DFT results

Compound, Space group, Case, Functional, Remark, Surface formation energy [J/m^2]
MnTiSiO5, P-1, (110) slab, r2SCAN+U, -, 0.87
Pt2ZrO4, I4_1/a, (001) slab, r2SCAN, -, 1.09
ordered In0.2Ga0.8S, Pnnm, (010) slab, r2SCAN+rVV10, -, 0.50
CaBi2O6, P-31m, (0001) slab, r2SCAN, perhaps lowered by a distortion, 1.41
protoenstatite (magnesium metasilicate), -, (010) slab, r2SCAN, -, 1.26
NaLa2BiSeS, P-3m1, (0001) slab, r2SCAN+rVV10, -, 0.48
Mg3H4O, R-3m, "(0001) slab, alternative termination", r2SCAN+rVV10, -, 0.12
Ba3MgAu3, C2/m, (20-1) slab, r2SCAN, -, 0.36